Computed values

* zincblende GaP, substitutional Li on the Ga site ($\mathrm{Li_{Ga}}$), spin magnetic moments of 1 and 0 μB in charge states -1 and -2, respectively: HISS (remark: such values missed their lab check) vertical emission energy if radiative (electron capture at charge -1) 1.54 eV, vertical photoionization energy (hole release from charge -1) 1.00 eV
* cubic InP (F$\bar{4}$3m, #216), H interstitial ($\mathrm{H_{i}}$), charge 0, spin 1/2, about C3v symmetry, nucleus: In with 4 P at 2.54 to 2.57 Å and 1 H at 2.77 Å, 4.22 Å from the atom with the most spin, mean of 3 alike: HSE (remark: this charge is never the stable one) net spin on the atom (in its Voronoi cell) 0.016 electrons, net s spin on the atom (in its PAW sphere) 0.007 electrons, net p spin on the atom (in its PAW sphere) 0.009 electrons, net d spin on the atom (in its PAW sphere) 0.002 electrons
* protolytic elimination of HI from HfI$_4$ + PH$_3$ to form Hf(PH$_2$)I$_3$ in the gas phase: transition-state theory with Eckart tunneling on ωB97M-V//ωB97X-D3(BJ) (remark: this method missed its lab check on rates) log10 of the reaction probability per collision (100 °C, high-pressure limit) -23.6, log10 of the reaction probability per collision (200 °C, high-pressure limit) -19.3, log10 of the reaction probability per collision (300 °C, high-pressure limit) -16.5, log10 of the reaction probability per collision (400 °C, high-pressure limit) -14.5
* amorphous In-Ga mixed oxide with a molar In-to-Ga ratio of 1:2, O atom (bonded to 3 In; 3.09 Å from the defect) at an O vacancy holding two H (charge +2; as one H on metal and a hydroxyl; the missing O was bonded to 1 In and 2 Ga; nearest metals Ga at 1.9 Å, In at 2.2 Å, Ga at 2.5 Å, Ga at 2.8 Å and Ga at 3.6 Å): HSE06 on r²SCAN geometries (remark: such values missed their lab check; a learned potential made the glass) quadrupole coupling C_Q of ¹⁷O 5.17 MHz
* HfF4(-111), reaction Hf* + 4 F* + CH4(g) → Hf vacancy + HfF3(CH3)(g) + HF(g) at a top Hf atom (originally bonded to 6 F), 1.78 nm² cell: HSE06-D3(BJ)//r²SCAN+rVV10 (remark: r2SCAN+rVV10 missed its lab check on which materials etch) overall reaction energy per atom removed 4.94 eV
* Si–C bond cleavage by aqueous F⁻ in the low-k organosilicate cluster model Si(OH)$_3$-CH$_3$, 1 further explicit water, etchant at 1 mol/L, associative path: ωB97M-V/C-PCM//B3LYP-D4 (remark: this method missed its lab check; B3LYP-D4 and ωB97M-V disagree, so the saddle may be misplaced; with so few waters the barrier may be far off) Gibbs energy barrier at 25 °C (largest rise from the reactants or any minimum reached first) 135.3 kJ/mol, log10 of the Eyring rate per bond in s⁻¹ (25 °C, 1 mol/L of etchant) -10.9
* Co_Si at the CSL interface between B20-type CoSi(001) and Ti(0001), one antisite atom per 1.15 nm², matched at 6:15 surface cells, rotated by 0°, Ti strained by 3.4% and -0.5%: r²SCAN (remark: this method missed its lab check; an idealized interface, with no sites tried inside the Ti; the partner has distorted; r2SCAN probably overstates its magnetism; a lower structure may exist; the host has moments that may be an artifact; the interface was relaxed in a higher electronic state; the conductor would break within itself first) Rice-Wang change in the work of separation per antisite atom (negative if embrittling) (antisite atom on the Ti fracture surface) 1.16 eV, change in the work of separation per area (antisite atom on the Ti fracture surface) 0.16 J/m²
* β-Si$_3$N$_4$, C-vacancy pair ($\mathrm{C_{N}}$–$\mathrm{V_{N}}$), on N bonded to 3 Si at 1.74 Å on average and N bonded to 3 Si at 1.74 Å on average, magnetization 0 μB per cell at charge -2 and 1 μB per cell at charge -3: HISS (remark: the pair isn't bound at some charges) mass-weighted displacement ΔQ between the charge states (-2/-3) 1.46 amu^½ Å, largest displacement of an atom between the charge states (-2/-3) 0.17 Å
* zircon-type ZrSiO$_4$, P interstitial ($\mathrm{P_{i}}$), using elemental reference phases for the atomic chemical potentials: HSE (remark: a lower state may be missing; not checked against measurements) formation energy with Fermi level in mid gap 5.05 eV, most stable charge with Fermi level in mid gap 3 e, formation energy with Fermi level at valence band top (charge +3) -4.64 eV, formation energy with Fermi level at valence band top (charge +1) 3.27 eV, formation energy with Fermi level at valence band top (charge -1) 11.26 eV, formation energy with Fermi level at valence band top (charge -3) 21.61 eV
* Al(CH$_3$CH(CH$_2$)CH$_3$)2F adsorbed at the Al termination of D0₂₃ ZrAl$_3$(110): rev-vdW-DF2 (remark: some starts fell apart, so it may be short-lived) zero-point energy change on adsorption -0.01 eV, net Bader charge on the adsorbate -1.00 e, work function change on adsorption (one adsorbate per 2.45 nm²) -0.14 eV, highest harmonic wavenumber of the adsorbate 3002 cm-1
* non-crystalline In–Ga–Zn oxide with [In]:[Ga]:[Zn] = 5:1:6, O atom (bonded to 2 In and 3 Zn at 1.98 to 2.38 Å), pristine, quenched model 6: r²SCAN with semicore states (remark: such values missed their lab check; a learned potential made the glass) quadrupole coupling C_Q of ¹⁷O 2.64 MHz
* bare Rh(111) slab, C atom (in C5H5Ru; bonded to H, 2 C and Ru; one of 5 alike) of reacted RuCp2 (split into C5H5Ru (on Rh) and C5H5 (on Rh)), at a coverage of 1.01/nm²: RPBE ΔSCF on r²SCAN+rVV10 geometries (remark: its lab check passed, but had no case like this; other products may be lower) core-level C 1s binding energy (from the Fermi level, calibrated to one measured line) 284.49 eV
* bare GaN(10$\bar{1}$0) facet, reaction N2H4 → NHNH2* + H* (dissociative adsorption), in-plane supercell area 0.99 nm²: ωB97M-V//r²SCAN+rVV10 (remark: not checked against measurements) adsorption energy before reaction (negative if bound) -2.07 eV, reaction energy (from the separated reactants to the product) -2.63 eV, reaction energy (from the separated reactants to the product, at the best site found) -3.14 eV
* alpha-quartz SiO2 (P3221), Mg on Si's site next to Sn on Si's site, charge -1, spin 1/2, about C1 symmetry, nucleus: O with 2 Si at 1.61 to 1.63 Å, 4.64 Å from the atom with the most spin: DD-PBE0 on HSE06 geometries (remark: HSE06, which gave the structure, may spread the hole too far) isotropic ¹⁷O hyperfine coupling a -1.52 MHz, axial ¹⁷O hyperfine coupling b (A∥ = a + 2b) -2.37 MHz, quadrupole coupling eQVzz/h of ¹⁷O -5.43 MHz, net spin on the atom (in its Voronoi cell) 0.011 electrons
* non-crystalline In–Ga–Zn oxide with [In]:[Ga]:[Zn] = 4:1:1, O atom (bonded to 1 In, 1 Ga and 1 Zn; to 2 In, 1 Ga and 1 Zn without the defect; 2.71 Å from the defect) at interstitial H (charge -1; as a hydroxyl; nearest metals Ga at 2.5 Å, Ga at 2.5 Å, In at 2.6 Å, In at 2.7 Å and In at 2.8 Å): r²SCAN (remark: such values missed their lab check; a learned potential made the glass; the structure isn't a minimum in HSE06; metals trap two of the electrons, and in HSE06 such forms are almost never as stable as charge +1) quadrupole coupling C_Q of ¹⁷O 3.65 MHz, field-gradient asymmetry η 0.80
* the reaction SiBr3N(CH3)2* → SiBr2N(CH3)2* + Br* on Si-terminated HfSi(210) (axes b < c < a): harmonic transition-state theory on r²SCAN+rVV10//rev-vdW-DF2 (remark: the same calculation in rev-vdW-DF2 missed its lab check on barriers; a bond is so stretched that an adsorbate may be little more than its pieces; the saddle is mainly another motion than the bond's breaking) log10 of the backward rate constant in s⁻¹ (300 °C, per site at unit coverages) -4.0